AlBi3Te6 [Cmc21] by r²SCAN+rVV10 => hole mass (along a) 0.39 m_e, hole mass (along c) 0.63 m_e, hole mass (along b) 2.5 m_e
PtY2SrO5 [P4/mbm] by DFT-r2SCAN => hole mass (in the ab plane) 4.0 m_e, hole mass (along c) 1.2 m_e
lithium metaborate (LiBO2) [P21/c] by DFT-r2SCAN => hole mass (along b) 2.2 m_e, hole mass (at 12° from a) 2.8 m_e, hole mass (at 12° from the normal to the ab plane) 19 m_e
Ir2Nb2GeSi [Pm] by DFT-r2SCAN => hole mass (at 4° from [101]) 0.73 m_e, hole mass (along b) 0.74 m_e, hole mass (at 4° from [10−1]) 0.75 m_e
La3O3Se [R-3] by DFT-r2SCAN => hole mass (in the ab plane) 3.8 m_e, hole mass (along c) 5.4 m_e
NbFr2OF5 [I4mm] by DFT-r2SCAN => hole mass (in the ab plane) 24 m_e
Mg2AgRbF6 [P4/mmm] by DFT-r2SCAN => hole mass (in the ab plane) 2.8 m_e
C10H18N2O7Zn [P-1] by r²SCAN+rVV10 => hole mass (at 11° from the normal to the ac plane) 7.4 m_e, hole mass (at 20° from a) 14 m_e, hole mass (at 20° from c) 39 m_e
CuAsO4 [I-4] by DFT-r2SCAN => hole mass (in the ab plane) 2.4 m_e, hole mass (along c) 5.3 m_e
NiZnTl2F6 [P4/mmm] by r²SCAN+U => hole mass (in the ab plane) 2.0 m_e, hole mass (along c) 1.9 m_e
Na3UV2S6 [C2/m] by DFT-r2SCAN => hole mass (along b) 2.5 m_e, hole mass (normal to the bc plane) 2.7 m_e, hole mass (along c) 6.4 m_e
SnCoLa2O6 [C2/m] by r²SCAN+U => hole mass (at 9° from a) 2.2 m_e, hole mass (along b) 2.5 m_e, hole mass (at 9° from the normal to the ab plane) 3.0 m_e
Sr2P4O12·6H2O [P-1] by DFT-r2SCAN => hole mass (at 14° from [1−10]) 6.5 m_e, hole mass (at 5° from c) 9.8 m_e, hole mass (at 22° from [110]) 29 m_e
PuPb2CsO6 [R3] by DFT-r2SCAN => hole mass (in the ab plane) 2.2 m_e, hole mass (along c) 1.4 m_e
VSnMgF6 [P-31c] by r²SCAN+U => hole mass (in the ab plane) 24 m_e, hole mass (along c) 17 m_e
YGaO3 [R-3c] by DFT-r2SCAN => hole mass (in the ab plane) 3.8 m_e, hole mass (along c) 1.2 m_e
La3BS6 [Cmc21] by DFT-r2SCAN => hole mass (along c) 0.43 m_e, hole mass (along b) 3.2 m_e, hole mass (along a) 4.2 m_e
AuF2 [Cmce] by r²SCAN+rVV10 => hole mass (along c) 0.70 m_e, hole mass (along a) 1.7 m_e, hole mass (along b) 13 m_e
Sn3GeSe4 [Pmn21] by r²SCAN+rVV10 => hole mass (along c) 0.14 m_e, hole mass (along b) 0.18 m_e, hole mass (along a) 0.23 m_e
Sr2FeO3Br [P4/nmm] by r²SCAN+U+rVV10 => hole mass (in the ab plane) 0.83 m_e
HfGdF7 [P21] by DFT-r2SCAN => hole mass (along b) 22 m_e
K2Rb3CsAs2 [P3m1] by r²SCAN+rVV10 => hole mass (in the ab plane) 2.4 m_e, hole mass (along c) 3.1 m_e
C10H10BrNO3S [P-1] by r²SCAN+rVV10 => hole mass (at 5° from [1−10]) 7.3 m_e, hole mass (at 12° from the normal to the ab plane) 21 m_e
U3PbRb2S8 [R3m] by r²SCAN+rVV10 => hole mass (in the ab plane) 7.1 m_e
Rb2TeI4Br2 [C2/m] by r²SCAN+rVV10 => hole mass (along b) 0.94 m_e, hole mass (at 5° from c) 1.4 m_e, hole mass (at 5° from the normal to the bc plane) 9.1 m_e
ZrBaGe3O9 [P-6c2] by DFT-r2SCAN => hole mass (in the ab plane) 13 m_e, hole mass (along c) 1.8 m_e
Cu3Co3Te2O16 [P1] by r²SCAN+U => hole mass (at 9° from the normal to the bc plane) 3.1 m_e, hole mass (at 8° from [01−1]) 10 m_e, hole mass (at 10° from [011]) 33 m_e
Sn4SF6 [Cmc21] by r²SCAN+rVV10 => hole mass (along c) 1.2 m_e, hole mass (along b) 1.2 m_e, hole mass (along a) 3.2 m_e
RbY3F10 [P63mc] by DFT-r2SCAN => hole mass (in the ab plane) 46 m_e